DFT results

At the DFT-PBEsol level, AlTaO4 (space group P-4m2) (at 4.5 GPa) shows a unit-cell parameter a of 3.368 Å, a cell length c of 5.052 Å, a density ρ of 7.880 g/cm^3, a nearest-neighbor distance averaged over all atoms of 1.904 Å and a mean Al-site bond distance (CN = 4) of 1.902 Å. As measured, AlTaO4 (alumotantite, Pbcn) at ambient pressure has a density of 7.47 g/cm³.

At the DFT-r2SCAN level, TiTa5Ru6 (space group P2/m) shows a unit-cell parameter a of 5.409 Å, a lattice parameter b of 4.364 Å, a cell length c of 7.951 Å, a density ρ of 13.87 g/cm^3, a nearest-neighbor distance averaged over all atoms of 2.643 Å and an interaxial angle β in the conventional cell of 95.91 deg.

At the DFT-PBEsol level, LaYAl2O6 (space group I-42m) shows a unit-cell parameter a of 5.267 Å, a cell length c of 7.556 Å, a density ρ of 5.986 g/cm^3, a nearest-neighbor distance averaged over all atoms of 1.997 Å, a d_min(Y–first shell) of 2.322 Å and a longest Y–neighbour distance in the first coordination sphere of 2.322 Å.

At the DFT-PBEsol level, GaAlSb2 (space group R3m) shows a unit-cell parameter a of 4.344 Å, a cell length c of 21.27 Å, a density ρ of 4.874 g/cm^3 and a nearest-neighbor distance averaged over all atoms of 2.655 Å.

According to DFT-PBEsol, Fe3N (space group P6_322) has a unit-cell parameter a of 4.578 Å, a cell length c of 4.264 Å, a density ρ of 7.790 g/cm^3, a nearest-neighbor distance averaged over all atoms of 1.877 Å, a d_min(Fe–first shell) of 1.877 Å and a longest Fe–neighbour distance in the first coordination sphere of 1.877 Å. In the lab, it shows a = 4.7, c = 4.38 Å (ε) and a density of 7.36 g/cm³.

At the DFT-r2SCAN level, Sc2SnHfO6 (space group R-3) (at 3 GPa) shows a unit-cell parameter a of 5.620 Å, a cell length c of 15.04 Å, a density ρ of 5.849 g/cm^3, a nearest-neighbor distance averaged over all atoms of 2.073 Å and a mean Sn-site bond distance (CN = 6) of 2.467 Å.

According to rVV10, PbO (space group P4/nmm) has a unit-cell parameter a of 4.081 Å, a cell length c of 4.992 Å, a density ρ of 8.916 g/cm^3 and a nearest-neighbor distance averaged over all atoms of 2.364 Å. Experiment gives it a = 3.972 Å (tetragonal (red, litharge)) and a density of 9.36 g/cm³ (red, 298 K).

At the DFT-PBE level, MnCd3O4 (space group P4/mmm) shows a unit-cell parameter a of 4.706 Å, a cell length c of 4.738 Å, a density ρ of 7.218 g/cm^3 and a nearest-neighbor distance averaged over all atoms of 2.353 Å.

According to DFT-r2SCAN, TiVGe2Si2 (space group F222) has a unit-cell parameter a of 4.785 Å, a lattice parameter b of 8.294 Å, a cell length c of 8.548 Å, a density ρ of 5.878 g/cm^3 and a nearest-neighbor distance averaged over all atoms of 2.536 Å.

According to DFT-PBE, In4Ga3Sb7 (space group R3m) has a unit-cell parameter a of 4.575 Å, a cell length c of 78.24 Å, a density ρ of 5.342 g/cm^3 and a nearest-neighbor distance averaged over all atoms of 2.766 Å.

At the DFT-PBE level, CdHgSeTe (space group R3m) (+3% biaxial strain in the (0001) plane) shows a unit-cell parameter a of 4.690 Å, a cell length c of 21.78 Å, a density ρ of 6.239 g/cm^3, a nearest-neighbor distance averaged over all atoms of 2.781 Å, a d_min(Se–first shell) of 2.728 Å and a longest Se–neighbour distance in the first coordination sphere of 2.797 Å.

At the DFT-PBEsol level, delafossite CuInO2 shows a unit-cell parameter a of 3.309 Å, a cell length c of 17.26 Å, a density ρ of 6.404 g/cm^3, a nearest-neighbor distance averaged over all atoms of 1.910 Å, a d_min(In–first shell) of 2.183 Å and a longest In–neighbour distance in the first coordination sphere of 2.183 Å. As measured, it has a = 3.292, c = 17.388 Å (delafossite).

At the DFT-PBE level, YAlN2 (space group P4/mmm) (at 3 GPa) shows a unit-cell parameter a of 3.249 Å, a cell length c of 4.564 Å, a density ρ of 4.960 g/cm^3, a nearest-neighbor distance averaged over all atoms of 2.282 Å and a mean Al-site bond distance (CN = 6) of 2.292 Å.

At the DFT (LDA) level, PbSnSeTe (space group P4/mmm) (at 1 GPa) shows a unit-cell parameter a of 4.328 Å, a cell length c of 6.092 Å, a density ρ of 7.749 g/cm^3, a nearest-neighbor distance averaged over all atoms of 3.046 Å, a d_min(Te–first shell) of 3.046 Å and a longest Te–neighbour distance in the first coordination sphere of 3.060 Å.

At the DFT-PBEsol level, TiW6 (space group Fmmm) (+2.4% biaxial strain in the (001) plane) shows a unit-cell parameter a of 3.224 Å, a lattice parameter b of 4.581 Å, a cell length c of 30.55 Å, a density ρ of 16.94 g/cm^3, a nearest-neighbor distance averaged over all atoms of 2.707 Å and a d_min(W–first shell) of 2.700 Å.

At the DFT-r2SCAN level, Mg2CdZnO4 (space group P4/mmm) shows a unit-cell parameter a of 4.403 Å, a cell length c of 4.404 Å, a density ρ of 5.648 g/cm^3 and a nearest-neighbor distance averaged over all atoms of 2.201 Å.

According to DFT-PBEsol, TiRu3O8 (space group P2/m) (-3% biaxial strain in the (001) plane) has a unit-cell parameter a of 4.389 Å, a lattice parameter b of 2.960 Å, a cell length c of 9.393 Å, a density ρ of 6.519 g/cm^3, a nearest-neighbor distance averaged over all atoms of 1.932 Å and a d_min(O–first shell) of 1.913 Å.

According to DFT-PBE, MnFePtNi (space group Pmmm) has a unit-cell parameter a of 3.650 Å, a lattice parameter b of 3.783 Å, a cell length c of 3.797 Å, a density ρ of 11.55 g/cm^3 and a nearest-neighbor distance averaged over all atoms of 2.628 Å.

At the DFT-PBEsol level, MnCuB8 (space group C2/m) shows a unit-cell parameter a of 7.098 Å, a lattice parameter b of 2.986 Å, a cell length c of 7.301 Å, a density ρ of 4.416 g/cm^3, a nearest-neighbor distance averaged over all atoms of 1.768 Å and an interaxial angle β in the conventional cell of 95.06 deg.

According to DFT-PBEsol, SbRuO3 (space group P4mm) has a unit-cell parameter a of 4.033 Å, a cell length c of 3.799 Å, a density ρ of 7.275 g/cm^3 and a nearest-neighbor distance averaged over all atoms of 2.025 Å.

According to DFT-PBEsol, NaSbO2 (space group P4mm) (+1% biaxial strain in the (110) plane) (remark: doubtful) has a unit-cell parameter a of 3.917 Å, a cell length c of 3.952 Å and a density ρ of 4.841 g/cm^3.

At the DFT-r2SCAN level, Sr2RuSnO6 (space group P4/mmm) shows a unit-cell parameter a of 5.683 Å, a cell length c of 3.989 Å, a density ρ of 6.330 g/cm^3 and a nearest-neighbor distance averaged over all atoms of 2.158 Å.

At the DFT-PBE level, ordered Mg0.25Zn0.75O (space group P3m1) (+0.5% biaxial strain in the (0001) plane) shows a unit-cell parameter a of 3.309 Å, a cell length c of 10.47 Å, a density ρ of 4.758 g/cm^3, a nearest-neighbor distance averaged over all atoms of 2.003 Å, a d_min(Mg–first shell) of 1.990 Å and a longest Mg–neighbour distance in the first coordination sphere of 2.002 Å.

At the DFT-r2SCAN level, Ga2AlPSb2 (space group P3m1) (+2.25% biaxial strain in the (0001) plane) shows a unit-cell parameter a of 4.287 Å, a cell length c of 10.20 Å, a density ρ of 4.508 g/cm^3, a nearest-neighbor distance averaged over all atoms of 2.535 Å, a d_min(Sb–first shell) of 2.641 Å and a longest Sb–neighbour distance in the first coordination sphere of 2.668 Å.

According to DFT-PBE, ZrCr3N4 (space group Cmmm) (at 6 GPa) has a unit-cell parameter a of 5.943 Å, a lattice parameter b of 8.484 Å, a cell length c of 3.052 Å, a density ρ of 6.545 g/cm^3, a nearest-neighbor distance averaged over all atoms of 2.085 Å and a d_min(N–first shell) of 2.037 Å.

According to PBE+U, Gd2RuAl (space group P63cm) has a unit-cell parameter a of 7.846 Å and a cell length c of 10.26 Å.

At the DFT-PBE level, AgPd (space group P3m1) (-2.4% biaxial strain in the (11-20) plane) shows a unit-cell parameter a of 2.818 Å, a cell length c of 9.150 Å, a density ρ of 11.01 g/cm^3, a nearest-neighbor distance averaged over all atoms of 2.784 Å, a d_min(Pd–first shell) of 2.764 Å and a longest Pd–neighbour distance in the first coordination sphere of 2.936 Å.

According to rev-vdW-DF2, FeZnTe2 (space group P-4m2) (+3.6% uniaxial strain along [110]) has a unit-cell parameter a of 4.082 Å, a cell length c of 6.046 Å, a density ρ of 6.214 g/cm^3, a nearest-neighbor distance averaged over all atoms of 2.663 Å, a d_min(Fe–first shell) of 2.663 Å and a longest Fe–neighbour distance in the first coordination sphere of 2.960 Å.

At the DFT-r2SCAN level, WSiC2 (space group P3m1) shows a unit-cell parameter a of 3.093 Å, a cell length c of 11.11 Å, a density ρ of 8.509 g/cm^3 and a nearest-neighbor distance averaged over all atoms of 1.927 Å.

According to DFT-PBE, In2GaAsSb2 (space group Imm2) (+0.75% uniaxial strain along [010]) has a unit-cell parameter a of 4.482 Å, a lattice parameter b of 13.60 Å, a cell length c of 6.308 Å, a density ρ of 5.338 g/cm^3, a nearest-neighbor distance averaged over all atoms of 2.661 Å and a d_min(Sb–first shell) of 2.694 Å.

According to DFT-PBE, Pb2HfTiO6 (space group P4/mmm) has a unit-cell parameter a of 4.093 Å, a cell length c of 8.086 Å, a density ρ of 9.030 g/cm^3 and a nearest-neighbor distance averaged over all atoms of 2.163 Å.

According to DFT-PBEsol, PtMoSi (space group P-62m) (at 3 GPa) has a unit-cell parameter a of 6.729 Å, a cell length c of 3.288 Å, a density ρ of 12.33 g/cm^3, a nearest-neighbor distance averaged over all atoms of 2.517 Å and a mean Pt-site bond distance (CN = 13) of 2.836 Å.